First-principles data

Cr₂₃C₆ [Fm3̄m, cubic], N_{C}, 1 out of 6 by PBEsol → ΔE_sub -0.46 eV
HfTiS₂Se₂ [P2/m, monoclinic], In_{Ti}, 1 out of 4 by rev-vdW-DF2 → ΔE_sub 3.18 eV
stannite Cu₂CdSiTe₄, Ge_{Cd}, 1 out of 4 by HSE06 → ΔE_sub 1.84 eV
magnesium silicide [Pnma, orthorhombic], Sn_{Mg} (12-fold site), 1 out of 16 by HSE06 (remark: doubtful: it includes the strain energy of another functional's geometry) → ΔE_sub 0.94 eV
Y₂Au₂Pb [P4₂/mnm, tetragonal], Sn_{Pb}, 1 out of 8 by r2SCAN → ΔE_sub -0.22 eV
Fe₃Co₅ [R3̄m, rhombohedral], Ru_{Co} (next to 8 Co), 1 out of 20 by PBEsol → ΔE_sub 0.65 eV
GdTl9Te6 [I4/m], Cd substituting for Tl (9-fold site), 1 in 18 by r2SCAN → ΔE_sub 0.68 eV
MgLa₃In₁₂ [P4/mmm, tetragonal], Ba_{La} (site 1 of 2), 1 out of 6 by PBEsol → ΔE_sub 0.98 eV
Sc₃IrO₆ [R3̄, rhombohedral], Y_{Sc}, 1 out of 12 by PBEsol → ΔE_sub 0.10 eV
TaNbMoP₃ [P3m1, trigonal], N_{P} (next to 3 Nb and 3 Ta), 1 out of 12 by optB86b-vdW (remark: doubtful: it includes the strain energy of another functional's geometry) → ΔE_sub 0.98 eV
HfTi₂NbN₄ [P4mm, tetragonal], C_{N} (next to 1 Hf, 4 Nb and 1 Ti), 1 out of 16 by PET-OMAD-S (machine-learned potential) → ΔE_sub 0.95 eV
WMoSe₂Te₂ [P3̄m1, trigonal], W-site vanadium, 1 out of 6 by MACE-MPA-0 (machine-learned potential) (remark: doubtful: it includes the strain energy of another functional's geometry) → ΔE_sub -0.42 eV
TiPt₂Se₃Te₃ [P3m1, trigonal], I_{Te} (site 1 of 3), 1 out of 12 by rVV10 → ΔE_sub 0.07 eV
RuCo₂Ni [Pmm2, orthorhombic], Al_{Co} (next to 6 Co, 2 Ni and 4 Ru), 1 out of 16 by PBEsol → ΔE_sub -1.01 eV
CrHfCN [Cm, monoclinic], Cr-site vanadium, 1 out of 8 by r2SCAN+rVV10 (remark: doubtful: it includes the strain energy of another functional's geometry) → ΔE_sub -0.62 eV
Ta₇Mo [Pmmm, orthorhombic], Ta-site vanadium (site 4 of 5), 1 out of 28 by r2SCAN+SOC (remark: doubtful: it includes the strain energy of another functional's geometry) → ΔE_sub 0.27 eV